First-principles data

With ωB97M-V//ωB97X-D3(BJ), we obtain for gas-phase Sn(OH)3⁺ production via e⁻ + Sn(OH)4 → Sn(OH)3⁺ + OH + 2e⁻ (remark: not checked against measurements) a thermochemical threshold at 0 K of 11.81 eV.

Calculations on initially bare Si(100), with buckled dimers (p(2×2)), after adsorbing 5.1 HF per nm² (1.18 nm² cell) with rev-vdW-DF2//r²SCAN+rVV10 (remark: a rebuilt layer, which a real surface needn't reach; r2SCAN+rVV10 missed its lab check on level shifts) yield a ΔV_vac relative to the unmodified surface, referenced to the bulk-like potential in the slab interior of 0.30 eV.

Calculations on the reaction O-H* + PH3 → O-PH2* + H2 on methylated a-SiO2 (SiOCH model) with 2.8 Si-CH3 and 1.4 OH per nm² (1.45 nm² cell) with HSE06-D3(BJ)//r²SCAN+rVV10 (remark: r2SCAN+rVV10 missed its lab check on barriers; one patch of a glass that a learned potential made; the slab may have a lower form) yield an energy barrier with respect to the adsorbed state of 3.16 eV and an energy of the transition state with respect to the separated reactants of 2.65 eV.

With LAK on r²SCAN geometries, we obtain for an O atom (bonded to 3 In; 2.70 Å from the defect) at an O vacancy holding one H (charge +1; as H on metal; the missing O was bonded to 2 In and 1 Ga; nearest metals In at 2.0 Å, In at 2.1 Å, Ga at 2.8 Å, In at 3.1 Å and Ga at 3.2 Å) in amorphous indium-gallium oxide (2:1 In:Ga) (remark: such values missed their lab check; a learned potential made the glass; includes a lasting rearrangement of the glass) a nuclear quadrupole coupling constant C_Q of ¹⁷O of 4.83 MHz.

Calculations on the reaction Ga* + F* + Al(CH3)3(g) → Ga(CH3)* + AlF(CH3)2(g) at the added Ga atom (originally bonded to 6 F) on GaF3(01-12) slab with one more GaF3 unit (2.01 nm² cell) with r²SCAN+rVV10 (remark: not checked against measurements) yield a ligand-uptake reaction energy of -1.61 eV.

With HSE06 ΔSCF on r²SCAN geometries, we obtain for an O atom (neighbours Ga at 1.83 Å (which has 4 O), Zn at 1.88 Å (4 O), In at 2.02 Å (5 O)) in amorphous In-Ga-Zn-O (In:Ga:Zn = 4:2:3) (defect-free, quenched sample 2) (remark: not checked against measurements; a learned potential made the glass) a ΔBE(O 1s) relative to the O mean in the defect-free film of 0.31 eV.

Calculations on a bilayer of GaSe-type In2SSe (S-In-In-Se from the bottom) on InSe in AbbA BccB stacking (sites lettered from the bottom, anions in capitals, strained to a common lattice) with r²SCAN+rVV10 (remark: not checked against measurements) yield an interlayer gap Δz between the interfacial atomic planes of 3.052 angstrom, an electrostatic potential of the top vacuum region relative to the bottom one of 142.0 mV, an ω_shear (rigid layers) of 13.8 cm⁻¹, an out-of-plane rigid-layer mode frequency of 23.7 cm⁻¹ and an interlayer electron transfer (bottom to top) of 1.05 ×10¹² cm⁻².

Calculations on the reaction MoOF4 → MoOF3* + F* on clean Pt(111) (1.07 nm² cell) with RPBE//r²SCAN+rVV10 (remark: not checked against measurements; its electronic state is in doubt; the product is barely a minimum) yield a reaction energy to the adsorbed products, relative to the separated reactants of 1.51 eV.